Simulation summary

When an O atom (bonded to 2 Ga and 1 Zn at 1.83 to 2.00 Å) in underdense amorphous InGaZnO4 of density 5.53 g/cm³ (non-defective cell, melt-quench realization 8) is calculated with r2SCAN with semicore states (remark: such values missed their lab check; a learned potential made the glass), the ¹⁷O quadrupolar coupling constant C_Q is 5.36 MHz.
When a free pair of neutral oxygen and tantalum atoms (ΔE = E_pair − ΣE_atom, lowest electronic state identified) is calculated with scalar-relativistic r2SCAN (remark: not checked against measurements; lacks spin-orbit coupling, which matters here), the pair potential V(r) at r = 1.4 Å is -4.408 eV and the pair potential V(r) at r = 1.5 Å is -6.973 eV.
We ran PBE0-D3(BJ)/SMD//B3LYP-D4 on the aqueous cleavage of the Si-O bond of Si(OH)2-O in the ring Si(OH)2O(SiH2O)4 (a cluster model of SiO2) by OH⁻ (microsolvated by 3 extra waters, 1 mol/L etchant, associative route) (remark: this method missed its lab check; the change with temperature is unreliable) and found that its log10 k (Eyring, per bond, k in s⁻¹, 80 °C, 1 M etchant) is 2.5.
When a C atom (bonded to 3 H and O; one of 4 alike) of intact adsorbed Hf(OMe)4 on hydroxylated α-cristobalite SiO2(101) (single silanols, 4.9 OH/nm²) (coverage 0.61 × 10¹⁴ cm⁻²) is calculated with r2SCAN+rVV10, the C-H bond length (min) is 1.09 Å, the maximum C–H bond length is 1.10 Å, the length of the C–O bond is 1.42 Å and the height relative to the topmost heavy atom of the surface before adsorption is 1.3 Å.